When tBuNH2 adsorbed on bare Rh(111) (associative (non-dissociative) adsorption at 1.01 nm⁻²) is calculated with rev-vdW-DF2, the closest bonding distance of adsorbate N to surface Rh is 2.16 Å.